Calculated properties

crystal; space group; case; functional; remark; result
reaction Mo(N(CH3)2)4* → Mo(N(CH3)2)3* + N(CH3)2* on Mo(321); -; -; r2SCAN+rVV10//rev-vdW-DF2; "the same calculation in rev-vdW-DF2 missed its lab check; no saddle, as the path falls straight to the products"; "maximum energy along the proposed reaction path, relative to the adsorbed reactant 0.04 eV; maximum energy along the proposed reaction path, relative to the gas-phase reactant -4.76 eV"
amorphous InGaZnO_x (In/Ga/Zn molar ratio 5/1/3); -; "In atom (bonded to 5 O; 3.51 Å from the defect) at interstitial H (charge -1; as a hydroxyl; nearest metals In at 2.4 Å, In at 2.6 Å, In at 2.6 Å, Ga at 2.7 Å and In at 3.0 Å)"; LAK on r2SCAN geometries; "such values missed their lab check, which had only other elements; a learned potential made the glass; the structure isn't a minimum in HSE06; it may ionize in a larger cell; metals trap two of the electrons, and in HSE06 such forms are almost never as stable as charge +1"; quadrupole coupling constant C_Q of ¹¹⁵In -202 MHz
gas-phase dissociative ionization e⁻ + SiMeI3 → SiI3⁺ + CH3 + 2 e⁻; -; -; ωB97M-V//ωB97X-D3(BJ); not checked against measurements; Eth (thermochemical, 0 K) 10.92 eV
cyclo-[C(CH(CH₃)₂)CH(O)CHC(CH₂)CHCH] on Ru(0001); -; -; optB88-vdW//rev-vdW-DF2; the same calculation in rev-vdW-DF2 missed its lab check; ΔE_form with CH₄, H₂O and H₂ gases as the energy reference 6.73 eV
reaction H2* + Cl* → HCl* + H* on Si-terminated MnP-type RhSi(011) (axes b < a < c); -; -; harmonic transition-state theory on r2SCAN+rVV10//rev-vdW-DF2; the same calculation in rev-vdW-DF2 missed its lab check on barriers; "log10 of the forward rate coefficient in s⁻¹ per surface site at 200 °C, for unit coverages of the reactants -0.4; log10 of the forward rate coefficient in s⁻¹ per surface site at 300 °C, for unit coverages of the reactants 1.3; log10 of the forward rate coefficient in s⁻¹ per surface site at 400 °C, for unit coverages of the reactants 2.5; 300 °C reverse rate constant per site at unit coverages, log10(k/s⁻¹) 10.1"
β-Si3N4(0001) with 6.0 NH2 and 6.0 NH per nm²; -; "reaction N-SiH2Cl* + H → N-SiHCl* + H2 (hydrogen abstraction by a radical; following N-H* + SiH2Cl2 → N-SiH2Cl* + HCl; the grafted Si is bonded to one NH of the surface), 1.50 nm² cell"; RPBE//r2SCAN+rVV10; not checked against measurements; "adsorption energy before reaction (negative if bound) 0.12 eV; reaction energy from separated reactants to separated products -0.78 eV; energy of the adsorbed products relative to the separated reactants, before desorption -0.77 eV; energy required to desorb the gaseous product -0.01 eV"
aqueous-phase reaction of Si(CH₃)₃(OSiH₃) with H₂SO₄ to form Si(CH₃)₃(OS(O)₂(OH)) and SiH₃(OH); -; 1 M undissociated species in pure water, implicit solvent only; PBE0-D3(BJ)/SMD//B3LYP-D4; checked against only a few measurements; ΔG of reaction (25 °C) -3.1 kJ mol⁻¹
gaseous CuBr2⁺; -; triplet, cation of: copper dibromide; B2GP-PLYP-D3(BJ)//ωB97X-D3(BJ); "the singlet is spin-contaminated, so the true gap is probably about twice this; a ground state's spin is unsure"; E(singlet) − E(triplet) 0.02 eV
3-layer stack of α-In2Se3 (fourfold side down) in AbBcA BcCaB CaAbC stacking; -; stacking notation starts at the bottom, capitals mark anions; optB86b-vdW; "not checked against measurements; rough, as the gap is nearly or fully closed"; "valence band edge Ev relative to the vacuum above the top surface -6.443 eV; CB edge position vs. top vacuum level -6.520 eV"
gaseous P(SiH3)3; -; name: tris(silyl)phosphine; ωB97M-V//ωB97X-D3(BJ); -; "P 3p contribution to the orbital from which the electron is removed in vertical ionisation 67 %; H 1s contribution to the orbital from which the electron is removed in vertical ionisation 16 %; P 3s contribution to the orbital from which the electron is removed in vertical ionisation 9 %; Si 3p contribution to the orbital from which the electron is removed in vertical ionisation 6 %; r.m.s. radius of the orbital that loses an electron on vertical ionisation 1.9 angstrom"
vitreous HfO₂; -; reaction Hf-O + NH3 → Hf-NH2 + H-O of one molecule with one Hf-O bond, mean of representative bonds, n = 3; r2SCAN+rVV10; "barely checked against measurements; a learned potential made the glass; probably about 0.2 eV too low, to judge by coupled cluster on molecules; the search is unsure in glasses with a metal; at some sites the attacked bond doesn't fully break"; saddle-point energy (isolated molecule + pristine glass taken as zero) 2.53 eV
SiO₂/4H-SiC structure with polar interfaces; -; "added C atom (bonded to 1 C at 1.42 Å and 3 Si at 1.80 to 1.94 Å; 3.1 Å into the 4H-SiC from the interface at the Si face (0001) of 4H-SiC) at interstitial C (charge -1; spin moment 1 μB; 3.1 Å into the 4H-SiC from the interface at the Si face (0001) of 4H-SiC) in a stack"; r2SCAN ΔSCF on HSE06 geometries; "atoms' shifts narrowly missed their lab check; one small model of the interface; the mean of any spin-split line"; C 1s binding energy shift with respect to the average in the interior of defect-free 4H-SiC -1.21 eV
alpha-quartz silica; -; missing O atom (VO), total magnetic moment 1 μB for q = +1 and 0 μB for q = 0, metastable configuration at q = 0; HISS; "one charge is never the lowest (negative U); such values missed their lab check"; "Eem for electron capture at q = +1 (vertical, if radiative) 1.54 eV; E_abs for electron photoemission to the conduction band from q = 0 (vertical) 4.77 eV; vertical optical emission energy, defect to valence band, charge 0 before capture 4.20 eV; vertical photoionization energy for hole emission from charge state +1 7.43 eV"
gas-phase protolysis Rh(Me-amd)(CO)2 + HCl → RhCl(CO)2 + HMe-amd; -; HMe-amd: N,N'-dimethylacetamidine, Me-amd: N,N'-dimethylacetamidinate; PBE0-D3(BJ)//ωB97X-D3(BJ); "the same calculation in ωB97M-V missed its lab check on activation energies; the saddle lies below the separated products"; 298 K activation enthalpy for the singlet channel measured from the separated-reactant asymptote -28.7 kJ mol⁻¹
formation of the F⁺ fragment ion from gaseous SiF₂(OSiH₃)⁺ by neutral loss of SiF(OSiH₃); -; -; ωB97M-V//ωB97X-D3(BJ); not checked against measurements; dissociation energy at 0 K 14.03 eV
gaseous SiH2(N(CH3)2)(NHNH2); -; -; ωB97X-D3(BJ); -; net dipole moment 1.37 D
the gas-phase addition MoOCl4 + H2 → MoH(OH)Cl4; -; -; ωB97M-V//ωB97X-D3(BJ); not checked against measurements; 298 K activation enthalpy for the singlet channel measured from the separated-reactant asymptote 214.3 kJ mol⁻¹
germanium; -; Tiᵢ migration, path: the lowest for long-range travel, charge +1; HSE06; -; Em 1.21 eV
GaMe3 adsorbed on hydroxylated rutile SnO2(110), with 4.7 terminal OH and 4.7 bridging OH per nm²; -; coverage 0.78 per nm², intact; r2SCAN+rVV10; -; "shortest bond from adsorbate Ga to surface O 2.15 angstrom; largest change in Ga-C bond length on adsorption 0.031 angstrom"
diamond cubic Si; Fd-3m; interstitial Zr, charge 0, spin 1, about C3v symmetry, nucleus: Si with 4 Si at 2.34 to 2.47 Å and 1 Zr at 2.78 Å, 2.78 Å from the atom with the most spin, mean of 3 alike; PBEsol on HSE06 geometries; "the ground state is unsure; not fully relaxed"; ∫(ρ↑ − ρ↓) dV over the atom's Voronoi cell 0.100 electrons
amorphous Si₄₄O₆₆ cell representing SiOₓ at x = 1.5; -; reaction Si-O + H2O → Si-OH + H-O of one molecule with one Si-O bond, mean of representative bonds, n = 3; r2SCAN+rVV10; "this method missed its lab check on reaction energies; the glass is a bond-switching model; at some sites the attacked bond doesn't fully break"; ΔE_rxn (vs. free molecule + empty glass, negative = favourable) 0.46 eV
an isolated pair of neutral C and Sc atoms; -; lowest electronic state found, the interaction energy over the bare nuclei's repulsion; scalar-relativistic r2SCAN; not checked against measurements; "screening function at r = 0.1 Å 0.514; screening function at r = 0.125 Å 0.451; screening function at r = 0.15 Å 0.400; screening function at r = 0.2 Å 0.316; screening function at r = 0.25 Å 0.249; screening function at r = 0.3 Å 0.198"
Rh2Si; Pnma; (102) surface, outer planes as cut: Rh/Si/Si2/Si at depths of 0.0/0.2/0.4/0.6 Å, axes: 5.5 × 3.9 × 7.4 Å; optB88-vdW//rev-vdW-DF2; not checked against measurements; E_vac − EF 5.03 eV
ZnO (hexagonal, P63mc) with 2.78% Be occupancy on the Zn site (1.2×10²¹ cm⁻³); -; periodic charge-neutral doping, pristine r2SCAN lattice constants, SOC not included; LAK on r2SCAN geometries; not checked against measurements; "doped-to-undoped conduction band velocity ratio at the filling level for one electron per dopant, corrected for supercell band folding 0.99; spectral weight of the unfolded conduction band at the level corresponding to one electron per dopant 98 %; Be-projected weight of the conduction band at the EF expected for one electron per dopant 0.4 %; projection of the pristine host conduction band onto the atom the dopant replaces, at the Fermi energy assuming one electron per dopant 1.2 %"